{"compound": "Ta16CdMg7O48", "space_group": "Fmmm", "method": "HSE06", "crystallographic density Dx [g/cm3]": 7.90, "decomposition energy ΔEd (compound minus competing phases) [meV atom⁻¹]": 9}